First-principles data

With SevenNet-0 (machine-learned potential), we obtain for Zr4AlPb (space group #187) a shear modulus (Hill average) of 16.43 GPa, a Young's modulus (Hill average) of 46.51 GPa, an elastic constant C11 of 119.8 GPa, an elastic constant C12 of 101.4 GPa, an elastic constant C13 of 53.00 GPa and an elastic constant C33 of 169.4 GPa.
With DFT (PBE), we obtain for InBNP (space group R3m) a shear modulus (Hill average) of 73.21 GPa, a Young's modulus (Hill average) of 183.6 GPa, an elastic constant C11 of 230.4 GPa, an elastic constant C12 of 62.30 GPa, an elastic constant C13 of 55.97 GPa and an elastic constant C33 of 319.4 GPa.
With PET-OMAD-S (machine-learned potential), we obtain for HfTi2N3 (space group I4/mmm) a shear modulus (Hill average) of 153.8 GPa, a Young's modulus (Hill average) of 382.6 GPa, an elastic constant C11 of 462.0 GPa, an elastic constant C12 of 204.8 GPa, an elastic constant C13 of 96.75 GPa and an elastic constant C33 of 520.1 GPa.
Calculations on GeSi2C2Sn (space group #119) with PET-OMAD-S (machine-learned potential) yield a shear modulus (Hill average) of 70.81 GPa, a Young's modulus (Hill average) of 178.7 GPa, an elastic constant C11 of 204.0 GPa, an elastic constant C12 of 64.96 GPa, an elastic constant C13 of 94.01 GPa and an elastic constant C33 of 217.2 GPa.
Calculations on Pd8SnPb3Ge4 (space group #8) with PET-OMAD-S (machine-learned potential) yield a shear modulus (Hill average) of 33.40 GPa, a Young's modulus (Hill average) of 91.12 GPa, a highest zone-centre vibration of the computed cell of 229.2 cm⁻¹, an energy of mixing from Pd2SnGe and Pd2PbGe in the Pmn21 structure of 1.754 meV/atom, a Poisson's ratio (Hill average) of 0.364 and a longitudinal speed of sound in a polycrystal of 3.797 km/s.
Calculations on Al4Sb3As (space group #215) with PET-MAD-S 1.6 (machine-learned potential) yield a shear modulus (Hill average) of 29.59 GPa, a Young's modulus (Hill average) of 75.14 GPa, a highest zone-centre vibration of the computed cell of 346.7 cm⁻¹ and an energy of mixing from AlAs and AlSb in the F-43m structure of 24.27 meV/atom.
Calculations on In2Ga4AlAuSb8 (space group Cm) with PET-MAD-S 1.6 (machine-learned potential) yield a shear modulus (Hill average) of 21.25 GPa, a Young's modulus (Hill average) of 55.80 GPa, a highest zone-centre vibration of the computed cell of 312.9 cm⁻¹, an energy of mixing from InGa2AlSb4 and InGa2AuSb4 in the Pm structure of 1.911 meV/atom, a Poisson's ratio (Hill average) of 0.313 and a longitudinal speed of sound in a polycrystal of 3.667 km/s.
Calculations on SnSiO4 (space group #4) with rigid-ion Morse (force field) (remark: doubtful: it relaxed to a cell whose proportions differ from the given one's by over 8%) yield a shear modulus (Hill average) of 30.22 GPa, a Young's modulus (Hill average) of 62.91 GPa, a Poisson's ratio (Hill average) of 0.041, a longitudinal speed of sound in a polycrystal of 3.962 km/s, a transverse speed of sound in a polycrystal of 2.741 km/s and an elastic Debye temperature of 364.0 K.